With r2SCAN+rVV10, we obtain for one Ne atom on free-standing monolayer 1H-WSe2 with two Se vacancies, one in each face and as close as they can be (at the equilibrium physisorption geometry) a vertical distance from the central plane of the sheet of 3.71 angstrom, a lateral offset from the center of the defect of 0.05 angstrom, a net Bader charge of neon of -0.02 e, a minimum guest-to-sheet neon–tungsten distance r$_{min}$ of 4.03 angstrom, a minimum guest-to-sheet neon–selenium distance r$_{min}$ of 3.73 angstrom and a maximum atomic displacement in the sheet of 0.00 angstrom. Calculations on Mn single atom + 2 V_Se2 (adjacent columns) in free-standing 1H-WSe$_{2}$ monolayer (at its adsorption site) with r2SCAN+rVV10 (remark: this method missed its lab check) yield an out-of-plane distance from the center plane of the sheet of 1.83 angstrom. Calculations on isolated Li atom on substrate-free 1H-TaS$_{2}$ single layer with a through-thickness S divacancy, one S atom missing from each face at the same lateral site (at the saddle point for penetration through the sheet) with rev-vdW-DF2 yield an out-of-plane distance from the center plane of the sheet of 0.72 angstrom, a net Bader charge of Li of 0.85 e, a site-projected moment of Li (Hirshfeld scheme) of 0.00 μB, a net spin magnetization of 0 μB, a distance of closest approach between Li and S atoms of 2.30 angstrom and a distance of closest approach between Li and Ta atoms of 2.83 angstrom. With r2SCAN+rVV10, we obtain for one tantalum atom on an unsupported, defect-free monolayer of 1T-ZrS$_{2}$ (at its adsorption site) (remark: this method missed its lab check) an out-of-plane distance from the center plane of the sheet of 2.27 angstrom. Calculations on one Cu atom on suspended graphene with a tetravacancy of one C and its three nearest neighbours, mono-H-terminated at all 6 rim atoms (at the saddle point for penetration through the sheet) with r2SCAN+rVV10 yield an out-of-plane distance from the center plane of the sheet of 0.62 angstrom, a net Bader charge of Cu of 0.59 e, a site-projected moment of Cu (Hirshfeld scheme) of 0.03 μB, a net spin magnetization of 1 μB, a distance of closest approach between Cu and H atoms of 1.82 angstrom and a distance of closest approach between Cu and C atoms of 2.03 angstrom. Calculations on one Cu atom on free-standing monolayer 1T-HfSe2 with two Se vacancies, one in each face and as close as they can be (where it lands) with r2SCAN+rVV10 (remark: this method missed its lab check) yield an out-of-plane distance from the center plane of the sheet of 0.98 angstrom. Calculations on one Fe atom on suspended single-layer 1H-MoTe$_{2}$ containing one Mo vacancy (at its adsorption site) with r2SCAN+rVV10 (remark: this method missed its lab check) yield an out-of-plane distance from the center plane of the sheet of 0.00 angstrom. With r2SCAN+rVV10, we obtain for Ni single atom + 2 V_S2 (adjacent columns) in free-standing 1H-MoS$_{2}$ monolayer (at its adsorption site) (remark: this method missed its lab check) an out-of-plane distance from the center plane of the sheet of 1.73 angstrom.